## CeSbTe, thin (001)-oriented layer, around 9 Å in thickness
optPBE-vdW results
density of states within about 0.2 eV of the Fermi level: 2.240 states/eV per atom
spin polarisation near the Fermi level: 86.38 %
largest spin moment on one atom: 0.798 μB

## NiRhVTa5 [#25]
AM05 results
remark: doubtful: it includes the strain energy of another functional's geometry
formation energy: -0.18 eV per atom